DFT results

| Compound | Space group | System | Method | Remark | Result |
|---|---|---|---|---|---|
| Fe3Sn | P63/mmc | (10-10) surface, 4.6 Å film | r2SCAN | - | density of states within about 0.2 eV of the Fermi energy 0.597 states/eV per atom; degree of spin polarisation around EF -42.97 %; maximum local spin moment 2.748 μ_B |
| Ni2HfGe2 | P4/nmm | (100) face, 3.8 Å thick | r2SCAN | - | vacuum work function 4.50 eV |
| CaFeC | P4/nmm | (101) face, 12.6 Å thick | mBEEF | doubtful: it includes the strain energy of another functional's geometry | surface energy σ 1.28 J m⁻² |
| Fe2Al3 | I4/mmm | - | SCAN+rVV10 | - | density of states within about 0.4 eV of the Fermi energy 0.830 states/eV per atom; degree of spin polarisation around EF -4.07 %; maximum local spin moment 0.017 μ_B |
| La4PSe3 | I4/mmm | - | HSE06 | - | K0 75 GPa |
| Pd7Ag5 | Pmm2 | Pt(Pd) defect (site 1 of 5), site fraction 1/21 | HSE06 | - | density of states within about 0.4 eV of the Fermi energy 0.496 states/eV per atom |
| Cd5HgS3Se3 | P3m1 | Cd(Hg)× defect, 48-atom supercell, referenced to the pure elements | HSE06 | - | formation energy E_f -0.93 eV |
| Na3CaTa4N8 | R-3m | - | PBEsol | - | density of states within about 0.4 eV of the Fermi energy 0.186 states/eV per atom; mixing energy relative to CaTaN2 and NaTaN2 in the R-3m structure -4.327 meV/atom |
| MnCl2Br2 | P-1 | neutral H interstitial, 30-atom cell, from the pure elements | LDA | doubtful: it includes the strain energy of another functional's geometry | formation energy E_f -0.68 eV |
| α-strontium metasilicate | C2/c | Nb(Si) defect (site 2 of 2), site fraction 1/6 | TASK | - | computed max. energy gap near EF 3.729 eV; computed energy of the lowest unoccupied state relative to the highest occupied state 2.001 eV |
| CdAl2SnO6 | R3 | Al(Sn)× defect, 40-atom supercell, referenced to the pure elements | mBEEF | doubtful: it includes the strain energy of another functional's geometry | formation energy E_f -1.47 eV |
| MgCoAs | Pnma | (110) face, 5.0 Å thick | PBEsol | - | density of states within about 0.2 eV of the Fermi energy 0.677 states/eV per atom; degree of spin polarisation around EF -25.75 %; maximum local spin moment 0.937 μ_B |
| CoPdCuSn | P3m1 | (11-20) face, 7.8 Å thick | r2SCAN | - | surface energy σ 0.08 J m⁻² |
| BaSr4Ca8 | C2/m | (001) face, 16.4 Å thick | PBEsol | - | mean distance to the closest neighbouring atom 3.886 angstrom; film thickness (nucleus to nucleus) 15.27 angstrom; min. internuclear distance 3.815 angstrom |
| YHf4Ru5 | P4/mmm | (110) face, 9.1 Å thick | vdW-DF2 | - | computed energy band gap 0.00 eV |
| Ba2MgH6 | P-3m1 | - | r2SCAN+D3(BJ) | - | formation energy from the elements -0.61 eV per atom |
| Cu2Al3 | P-3m1 | Rh(Cu) defect, site fraction 1/18 | SevenNet-0 (machine-learned potential) | - | substitution energy E_sub -2.43 eV |
| Rb2LiCrBr6 | P-3m1 | (10-10) surface, 12.6 Å film | MS1 | - | ionization energy 5.95 eV |
| FePt6Cu | Fm-3m | V(Fe)× defect, supercell of 32 atoms | r2SCAN | not the ground state; doubtful | net magnetic moment of the simulation cell (spin only) 12.47 μ_B |
| BaRhIrSn2 | P4/nmm | - | r2SCAN+SOC | - | density of states within about 0.4 eV of the Fermi energy 0.631 states/eV per atom |
| HfZrTi2C2N2 | C2/m | - | r2SCAN | - | computed energy band gap 0.00 eV |
| Sn3Ge7Si2 | Cm | V(Sn)× defect (site 2 of 3), supercell of 36 atoms | HSE06 | - | density of states within about 0.4 eV of the Fermi energy 0.153 states/eV per atom |
| TaMoS4 | Pmma | - | r2SCAN | - | density of states within about 0.4 eV of the Fermi energy 0.432 states/eV per atom |
| AgGaSTe | Cc | (010) surface, 8.4 Å film | HSE06 | - | CBM depth below vacuum 3.69 eV |
| BaPt2Al2 | P4/nmm | (100) surface, 4.4 Å film | MACE-MPA-0 (machine-learned potential) | - | surface energy σ 0.70 J m⁻² |
| Cd5STeSe3 | Pm | - | PET-OMat-S (machine-learned potential) | - | atomic volume 30.3 Å³ per atom |
| Rb2ZrCl4Br2 | C2/m | (010) face, 10.9 Å thick | HSE06 | - | ionization energy 7.79 eV |
| CsFe2Se3 | Cmcm | (110) face, 14.8 Å thick | r2SCAN | doubtful: it includes the strain energy of another functional's geometry | surface energy σ 0.09 J m⁻² |
| Sc2NbB6 | P6/mmm | - | MN15-L | - | density of states within about 0.4 eV of the Fermi energy 0.178 states/eV per atom |
| wolframite-type indium orthoniobate | - | Fe(In) defect, site fraction 1/4 | r2SCAN | - | net magnetic moment of the simulation cell (spin only) 5 μ_B; maximum local spin moment 4.038 μ_B |
| Ba3SrNb2O9 | P-3m1 | - | LDA | doubtful: it includes the strain energy of another functional's geometry | formation energy from the elements -3.25 eV per atom |
| EuRu2As2 | I4/mmm | (101) surface, 11.6 Å film | PBEsol | - | vacuum work function 4.62 eV |